Computed values

Calculations on an O vacancy with added H near the interface of monoclinic HfO2(001) on amorphous SiO2 (within monoclinic HfO2, 5.9 Å away from interface no. 1) with HSE06 (remark: one site in one model; not checked against measurements) yield an energy gain on capture of a free H atom (positive if bound) without change of the charge state +1 of 3.77 eV, an energy gain on capture of a free H atom (positive if bound) without change of the charge state 0 of 2.57 eV and a binding energy (positive if bound) relative to a free H atom (Fermi level at mid-gap of monoclinic HfO2) of 3.04 eV.